1. Pa₂O₄Se [R-3m]: r²SCAN electron density-of-states effective mass 16 m₀, effective density of states in the conduction band at 300 K 1.6e+21 per cm³, energy difference between the first and second conduction bands 0.00 eV, effective mass of a hole (m*h) 0.77 m₀, m*_DOS,h 2.2 m₀, hole effective density of states (Nv) at 300 K 8.5e+19 per cm³
2. Cs3Ag2Br6 [I4/mmm]: r²SCAN+rVV10 real part of the dielectric constant at a wavelength of 633 nm 2.5, imaginary part of the dielectric constant at a wavelength of 633 nm 0.93
3. AlInP₂Se₈ [P222]: r²SCAN+rVV10 selenium 4p band centre (filled states only, valence band top at zero) -2.31 eV
4. Zr-Zn-Ga compound ZrZn₂Ga [P4/mmm]: r²SCAN σ_abs/V for a small spherical nanoparticle in water at λ = 400–700 nm 11 μm²/μm³, σ_abs/V for a small spherical nanoparticle in water at λ = 700–1350 nm 7.5 μm²/μm³
5. LaAlSi₂ (lanthanum aluminum silicide) [P-3m1]: r²SCAN number of electrons in occupied 5d states per La atom 2.3, occupied La 5d band centre relative to EF -2.64 eV, number of electrons in occupied 4f states per La atom 0.2, occupied La 4f band centre relative to EF -1.73 eV, number of electrons in occupied 3p states per Al atom 1.9, occupied Al 3p band centre relative to EF -4.77 eV
6. Nb-V-W compound NbVW₂ [F-43m]: r²SCAN dNN(Nb–V) 2.73 Å, dNN(Nb–W) 2.73 Å, dNN(V–W) 2.73 Å
7. Cs₂GdScSe₄ (cesium gadolinium scandium selenide) [P-3m1]: HSE calculated VBM–CBM gap 2.44 eV
8. Pb₂CeCrO₆ (lead cerium chromium oxide) [P2₁/c]: r²SCAN+U dNN(Cr–O) 1.89 Å, dNN(Ce–O) 2.23 Å, dNN(Pb–O) 2.43 Å
9. CaSbF₅ [C2/c]: r²SCAN shifted to the HSE06 gap direct optical absorption onset E_onset at 1 μm⁻¹ 5.84 eV, calculated onset energy in excess of the band gap Eg 0.00 eV, direct optical absorption onset E_onset at 10 μm⁻¹ 5.94 eV, linear absorption coefficient (direct transitions, 589 nm) 0.00 per μm, ideal solar cell efficiency η (thickness L = 0.5 μm, direct absorption) 0.0 %
10. Pd3Pt [I4/mmm]: r²SCAN Im ε_inter at ħω = 0.5 eV 102, Im ε_inter at ħω = 0.75 eV 60, Im ε_inter at ħω = 1 eV 44, Im ε_inter at ħω = 1.25 eV 36, Im ε_inter at ħω = 1.5 eV 31, Im ε_inter at ħω = 2 eV 18
11. CrRu [Cmmm]: r²SCAN formation energy from the elements 0.14 eV/atom
12. Cs₂Gd₄Cu₄S₉ (cesium gadolinium copper sulfide) [C2/m]: r²SCAN number of electrons in occupied 5p states per Cs atom 6.0, cesium 5p band centre (filled states only, valence band top at zero) -8.35 eV, number of electrons in occupied 5d states per Gd atom 1.9, number of electrons in occupied 4f states per Gd atom 7.1, gadolinium 4f band centre (filled states only, valence band top at zero) -5.01 eV, number of electrons in occupied 3d states per Cu atom 9.7
13. RbPSe₂S [Immm]: r²SCAN+rVV10 shifted to the HSE06 gap calculated onset energy in excess of the band gap Eg 0.29 eV, direct optical absorption onset E_onset at 10 μm⁻¹ 2.99 eV, linear absorption coefficient (direct transitions, 589 nm) 0.70 per μm, ideal solar cell efficiency η (thickness L = 0.5 μm, direct absorption) 16.8 %
14. Na₂CeHfTe₄ (sodium cerium hafnium telluride) [P2/m]: HSE calculated VBM–CBM gap 0.00 eV
15. C14H12Br2N2Pb [C2/c]: r²SCAN+rVV10 effective mass of electrons along the crystallographic c axis 8.3 m₀
16. YZrNi₈B₂ (yttrium zirconium nickel boride) [P6/mmm]: r²SCAN σ_abs/V for a small spherical nanoparticle in water at λ = 400–700 nm 16 μm²/μm³, σ_abs/V for a small spherical nanoparticle in water at λ = 700–1350 nm 4.0 μm²/μm³
17. Ag-Zn-Al compound AgZnAl [P3m1]: r²SCAN Im ε_inter at ħω = 0.5 eV 70, Im ε_inter at ħω = 0.75 eV 97, Im ε_inter at ħω = 1 eV 63, Im ε_inter at ħω = 1.25 eV 37, Im ε_inter at ħω = 1.5 eV 30, Im ε_inter at ħω = 2 eV 20
18. SnHg₃Te₂F₆ [C2/m]: r²SCAN+rVV10 dNN(Sn–F) 1.98 Å, dNN(Hg–Te) 2.66 Å
19. Li-Sn compound Li₂Sn [Cmcm]: r²SCAN spectral position of the reflectivity minimum 430 nm, minimum reflectance of the dip 55 %
20. Ti3NbIn2N2 [P3m1]: r²SCAN mean imaginary part of the interband dielectric function from 800 to 2500 nm 29
21. C₂₀H₁₇O₂P [Cc]: r²SCAN + SOC VB spin splitting 0.00 meV, spin-splitting energy ΔE (CB) 0.00 meV
22. C₁₀H₆Cl₆CuN₂ [C2/c]: r²SCAN+rVV10 formation energy from the elements -0.16 eV/atom
23. MgRuIrSi (magnesium ruthenium iridium silicide) [F-43m]: r²SCAN spectral position of the reflectivity minimum 680 nm, minimum reflectance of the dip 26 %
24. Co-Ir compound CoIr₅ [Cmmm], 193Ir Mössbauer parameters: r²SCAN site-averaged isomer shift δIS (rel. to Ir metal) 0.28 mm/s